Simulation summary

Task: estimate the r²SCAN result for Li2CaMg4Al2N6(101) (space group #2).
Answer: surface energy 1.45 J m⁻²

Q: What does PBEsol give for iron monosilicide(221) (space group #221) (without spin polarization)?
A: The surface energy is 2.49 J m⁻².